| compound | symmetry | case | functional | magnetic moment [Bohr magnetons per atom] |
|---|---|---|---|---|
| Co1 Ir2 Pd1 Si2 | P3m1, no. 156 | in the Ir₂CoNiSi₂ lattice | HISS | 0.3 |